Simulation summary

Task: estimate the r2SCAN+rVV10 result for amorphous Nb2O5-SiO2-ZrO2 (37.4 mol% SiO2 and 18.7 mol% ZrO2, balance Nb2O5) (remark: a learned potential made the glass; the cells have voids; this method failed its lab check; its conductivities tend to be low).
Answer: diffuson thermal conductivity (Allen-Feldman) at 300 K 0.728 W/(m·K) and thermal diffusivity α at 300 K 0.366 mm²/s

Q: What does r2SCAN+rVV10 give for amorphous B0.37C0.31H0.32 (ρ = 2.208 g/cm³) (remark: a learned potential made the glass; the glass is under strong stress; this method failed its lab check; its conductivities tend to be low)?
A: The diffuson thermal conductivity (Allen-Feldman) at 300 K is 1.38 W/(m·K) and the thermal diffusivity α at 300 K is 0.585 mm²/s.